crystal & space group & case & theory & calculated band-gap energy [eV] & observed \\
\hline
Ga2Al2SiO8 & #8 & - & mBJ & 5.5 & - \\
tantalum oxide (Ta2O5) & #25 & +3% biaxial strain parallel to (001) & SCAN & 2.2 & unstrained Ta2O5 (phase not stated): band gap 3.9 eV \\
Ba3MgP2O & P4/mmm & - & PBE0 & 1.8 & - \\
MgTiGeO5 & #38 & +1.2% biaxial strain parallel to (010) & LDA & 2.6 & - \\